DFT results

| formula | space group | system | theory | remark | result | measured |
|---|---|---|---|---|---|---|
| SnPd₄Sr₂Sb₃ | P4̄m2 | neutral vacant antimony site (4-fold site), 30-atom cell | DFT (r2SCAN) | - | density of states within about 0.4 eV of the Fermi level 0.484 states/eV per atom | - |
| Lu₄Na₄Se₅S₃ | Cm | - | DFT-PBEsol | - | volume 23.0 Å³ per atom | - |
| AlNiMoTa | F4̄3m | - | r2SCAN+rVV10 | - | energy of formation -0.17 eV per atom | - |
| SiSe | Cmc21 | sheet, 3 layers | r2SCAN+D4 | - | electron affinity 4.17 eV | - |
| NiCs₂Cl₅ | I4mm | - | hybrid DFT (HSE06) | - | calculated widest gap near the Fermi level 1.752 eV; calculated gap between filled and empty levels 1.752 eV; largest spin moment on one atom 0.981 μB | - |
| NbAlCN | P3m1 | oxygen on the carbon site, 1 in 9 | SevenNet-l3i5 (machine-learned potential) | - | substitution energy -3.72 eV | - |
| clausthalite (PbSe) | - | titanium on the lead site, 1 in 16 | DFT (r2SCAN) | - | lattice constant a 6.136 Å; mean distance from the doped site to its 6 nearest neighbours 2.791 Å; change in volume per atom -2.202 % | - |
| PtIr₅Mo₂ | Amm2 | titanium on the molybdenum site (site 2 of 2), 1 in 8 | GAM | - | density of states within about 0.4 eV of the Fermi level 0.733 states/eV per atom | - |
| LaRb₂CsF₆ | C2/m | (010) surface, 7.0 Å film | PET-MAD-S 1.6 (machine-learned potential) | - | surface energy 0.19 J/m² | - |
| ZnNiBe₆ | R3̄m | (112̄0) surface, 5.5 Å film | DFT (r2SCAN) | - | density of states within about 0.2 eV of the Fermi level 0.350 states/eV per atom | - |
| Sn₃Ca₄GeN₈ | R3̄m | indium on the tin site, 1 in 6 | DFT-PBEsol | doubtful | substitution energy 1.46 eV | - |
| ScLa₂ | - | (110) surface slab, about 10 Å thick, with Ag for the outermost La | DFT (r2SCAN) | - | density of states within about 0.2 eV of the Fermi level 1.188 states/eV per atom | - |
| Sr₁₀TeSSe₈ | Cmmm | - | DFT (r2SCAN) | - | energy of mixing from Sr5SSe4 and Sr5TeSe4 in the I4/mmm structure 4.692 meV/atom | - |
| Cr | Im3̄m | (311) surface, 8.9 Å film | HLE17 | - | work function 4.16 eV | Cr (bcc, Im-3m): work function 4.6 eV |
| beta-W-type InNb₃ | - | iron on the niobium site, 1 in 24 | hybrid DFT (HSE06) | doubtful | net spin moment of the cell 3.478 μB | - |
| Rb2ReCl6 | Fm-3m | - | r2SCAN+D3(BJ) | not the ground state | largest spin moment on one atom 2.055 μB | - |
| Ta₃HfC₂As₂ | P3m1 | (112̄0) surface, 6.6 Å film | DFT (r2SCAN) | - | calculated band gap 0.00 eV | - |
| BaScP | P4/nmm | (101) surface, 7.8 Å film | hybrid DFT (HSE06) | - | work function 2.34 eV | - |
| Nb4ZnSi | P4/mcc | (101) surface, 7.8 Å film | DFT-PBEsol | - | work function 4.11 eV | - |
| Nb₃TaN₄O₄ | C2 | - | SevenNet-l3i5 (machine-learned potential) | - | shear modulus (Hill average) 43.34 GPa; Young's modulus (Hill average) 120.8 GPa; highest zone-centre vibration of the computed cell 827.8 cm⁻¹; energy of mixing from TaNO and NbNO in the I41md structure -0.146 meV/atom; Poisson's ratio (Hill average) 0.394; longitudinal speed of sound in a polycrystal 6.470 km/s | - |
| BiIrY | P6̄2m | (101̄0) surface, 6.6 Å film | hybrid DFT (HSE06) | - | calculated band gap 0.00 eV | - |
| NiWO4 | P2/c | As substituting for O (next to 2 Ni and 1 W), 1 in 16 | HISS | not the ground state | calculated widest gap near the Fermi level 1.989 eV; calculated gap between filled and empty levels 1.989 eV; net spin moment of the cell 7 μB; largest spin moment on one atom 1.788 μB | undoped NiWO4 (wolframite, P2/c): band gap 2.97 eV |
| In₆AsSb₅ | Amm2 | - | DFT (r2SCAN) | - | density of states within about 0.4 eV of the Fermi level 0.313 states/eV per atom | - |
| AlPd₂LaMg | P4/nmm | - | DFT (LDA) | doubtful: it includes the strain energy of another functional's geometry | energy of formation -0.74 eV per atom | - |
| Zn₃CdSe₂Te₂ | Pmm2 | chlorine on the selenium site (next to 4 Zn), 1 in 8 | DFT-PBEsol | - | substitution energy 0.98 eV | - |
| CsB₃H₈ | Cmcm | neutral vacant boron site (5-fold site), 72-atom cell | DFT-PBEsol | - | net spin moment of the cell 1 μB; largest spin moment on one atom 0.086 μB | - |
| Au₂KRbS₂ | Amm2 | phosphorus on the sulfur site (6-fold site), 1 in 8 | hybrid DFT (HSE06) | - | calculated widest gap near the Fermi level 1.442 eV; calculated gap between filled and empty levels 1.268 eV; net spin moment of the cell 1 μB; largest spin moment on one atom 0.367 μB | - |
| PtB | P3̄m1 | (101̄0) surface, 13.3 Å film | SevenNet-0 (machine-learned potential) | - | surface energy 1.31 J/m² | - |
| HgCaSrP₂ | Cmc2₁ | (010) surface, 8.3 Å film | hybrid DFT (HSE06) | - | surface energy 0.79 J/m² | - |
| Y₈C₃NSe₄ | R3̄m | - | hybrid DFT (HSE06) | - | energy of formation -1.53 eV per atom | - |
| Mg₂SrF₆ | P3̄1m | (101̄1) surface, 13.6 Å film | DFT (r2SCAN) | - | electron affinity 1.36 eV | - |
| In₂MgP₂ | P6₃/mmc | (101̄0) surface, 10.2 Å film | hybrid DFT (HSE06) | - | calculated band gap 0.00 eV | - |